Calculated properties

We ran DFT-r2SCAN on Cu2YGaSe4 (I-42m) and found that its enthalpy of formation is -0.9 eV atom⁻¹.
When monoclinic BaZrSiO<sub>5</sub> (C2/c) is calculated with DFT-r2SCAN, the enthalpy of formation is -3.4 eV atom⁻¹.